Computed values

K2ZnSbS4H (space group P-1), electron carriers by HSE06 + SOC => Seebeck coefficient (1e+18 cm⁻³ doping, 300 K) -534 uV/K, Seebeck coefficient (1e+19 cm⁻³ doping, 300 K) -341 uV/K, Seebeck coefficient (1e+20 cm⁻³ doping, 300 K) -182 uV/K, Seebeck coefficient (1e+21 cm⁻³ doping, 300 K) -65 uV/K
orthorhombic GeSe, electron carriers by r²SCAN + SOC (remark: The undoped crystal's own electrons and holes change the coefficient by 10 μV/K or more up to 10¹⁸ per cm³ at 900 K, and the second set's often at heavier doping and lower temperature too. Those values hang on the gap, and on giving electrons and holes the same relaxation time. r2SCAN usually makes a gap too narrow. HSE06 gives these bands a gap of 1.34 eV) => Seebeck coefficient (1e+18 cm⁻³ doping, 300 K) -441 uV/K, Seebeck coefficient (1e+19 cm⁻³ doping, 300 K) -251 uV/K, Seebeck coefficient (1e+20 cm⁻³ doping, 300 K) -129 uV/K, Seebeck coefficient (1e+21 cm⁻³ doping, 300 K) -46 uV/K
ScInF6 (space group R-3), holes by r²SCAN + SOC (remark: The holes are so heavy that they may hop rather than move in bands, which the calculation assumes) => Seebeck coefficient (1e+18 cm⁻³ doping, 300 K) 831 uV/K, Seebeck coefficient (1e+19 cm⁻³ doping, 300 K) 633 uV/K, Seebeck coefficient (1e+20 cm⁻³ doping, 300 K) 435 uV/K, Seebeck coefficient (1e+21 cm⁻³ doping, 300 K) 240 uV/K
HfSrGeO5 (space group C2/c), electron carriers by HSE06 + SOC => Seebeck coefficient (1e+18 cm⁻³ doping, 300 K) -387 uV/K, Seebeck coefficient (1e+19 cm⁻³ doping, 300 K) -198 uV/K, Seebeck coefficient (1e+20 cm⁻³ doping, 300 K) -61 uV/K
PbSc3B (space group Pm-3m), electron carriers by HSE06 + SOC => Seebeck coefficient (1e+18 cm⁻³ doping, 300 K) 26 uV/K, Seebeck coefficient (1e+19 cm⁻³ doping, 300 K) 25 uV/K, Seebeck coefficient (1e+20 cm⁻³ doping, 300 K) 11 uV/K, Seebeck coefficient (1e+21 cm⁻³ doping, 300 K) -24 uV/K
chalcostibite CuSbS2 (space group Pnma), electrons by r²SCAN + SOC (remark: The undoped crystal's own electrons and holes change the coefficient by 10 μV/K or more up to 10¹⁸ per cm³ at 900 K, and the second set's often at heavier doping and lower temperature too. Those values hang on the gap, and on giving electrons and holes the same relaxation time. r2SCAN usually makes a gap too narrow. HSE06 gives these bands a gap of 1.60 eV) => Seebeck coefficient (1e+18 cm⁻³ doping, 300 K) -628 uV/K, Seebeck coefficient (1e+19 cm⁻³ doping, 300 K) -430 uV/K, Seebeck coefficient (1e+20 cm⁻³ doping, 300 K) -239 uV/K, Seebeck coefficient (1e+21 cm⁻³ doping, 300 K) -82 uV/K
Bi2Ca2Sr2O (space group I4/mmm), electron carriers by r²SCAN + SOC (remark: The undoped crystal's own electrons and holes change the coefficient by 10 μV/K or more up to 10¹⁸ per cm³ at 900 K, and the second set's often at heavier doping and lower temperature too. Those values hang on the gap, and on giving electrons and holes the same relaxation time. r2SCAN usually makes a gap too narrow. HSE06 gives these bands a gap of 0.76 eV) => Seebeck coefficient (1e+18 cm⁻³ doping, 300 K) -321 uV/K, Seebeck coefficient (1e+19 cm⁻³ doping, 300 K) -143 uV/K, Seebeck coefficient (1e+20 cm⁻³ doping, 300 K) -43 uV/K
MgBa3Sb2O9 (space group P6_3/mmc), electron carriers by r²SCAN + SOC => Seebeck coefficient (1e+18 cm⁻³ doping, 300 K) -380 uV/K, Seebeck coefficient (1e+19 cm⁻³ doping, 300 K) -192 uV/K, Seebeck coefficient (1e+20 cm⁻³ doping, 300 K) -62 uV/K